First-principles data

Crystal & Space group & Theory & Remark & Formation energy [eV per atom] \\
\hline
AlBNAs & R3m & PET-OMat-S (machine-learned potential) & - & -0.58 \\
Al$_{3}$N$_{2}$P & P3m1 & PBE & - & -0.84 \\
TiVC$_{2}$ & P4/mmm & PBEsol & - & -0.72 \\
Heusler ScAu$_{2}$In & - & MS2 & doubtful: it includes the strain energy of another functional's geometry & -0.71 \\